trigonal diniobium carbide (P-3m1, no. 164) (-3.6% uniaxial deformation along [0001], cell otherwise fixed) was studied in rSCAN, where its DOS near EF (about ±0.2 eV) equals 0.432 states/eV per atom, its average Fermi velocity equals 3.383 10⁵ m/s, its total energy per atom referenced to zero strain equals 27.55 meV per atom and its stress along the uniaxial loading direction (positive for tension) equals -17.59 GPa. tetragonal Pd5AgTe (P4/mmm, no. 123) was studied in r²SCAN+rVV10, where its DOS near EF (about ±0.2 eV) equals 0.442 states/eV per atom. tetragonal Y2La2O (P4/mmm, no. 123) was studied in AM05, where its DOS near EF (about ±0.2 eV) equals 1.184 states/eV per atom. orthorhombic PtIr (Pmmn, no. 59) was studied in BEEF-vdW, where its DOS near EF (about ±0.2 eV) equals 1.240 states/eV per atom, its average Fermi velocity equals 3.662 10⁵ m/s, its Drude ħω_p (rms average over x, y and z) equals 6.528 eV and its mean ρ0 × λ over crystal directions equals 5.734 10⁻¹⁶ Ω m².